Calculated properties

| crystal | space group | method | electron effective mass [m0] |
|---|---|---|---|
| LaYSc2O6 | R32 | DFT (PBE) | 0.88 |